According to AM05, Al1 H5 Na2 (space group #123) has an average electron effective mass of 0.43 m0.

At the r2SCAN level, Pb2 S2 Sb2 Te3 (space group #8) shows a formation energy from the elements of -0.3 eV/atom.

At the DD-RSH-CAM level, C12H12N2Te2 (space group #2) shows a calculated band gap of 3.1 eV.

At the EAM (force field) level, Cu3 W1 (space group #225) (-1.2% biaxial strain in the (001) plane) shows a strain energy per atom of 0.520 meV atom⁻¹ and a ⟨σ∥⟩ (tension positive) of -0.509 GPa.

According to LDA, Co1 Fe1 Pt1 (space group #194) (at 1.5 GPa) has a volume per atom of 12 Å3/atom.

At the PBEsol level, Ir2 Pt7 (space group #162) shows a volume per atom of 15 Å3/atom.

At the CHGNet 0.3.0 (machine-learned potential) level, AlInBi4Se8 (space group P2/m) (-1% uniaxial strain along [100]) shows a volume per atom of 27 Å3/atom.

At the MEAM (force field) level, Al2 Pd1 (space group #225) (-1.5% biaxial strain in the (110) plane) shows a strain energy per atom of 2.699 meV atom⁻¹ and a ⟨σ∥⟩ (tension positive) of -1.913 GPa.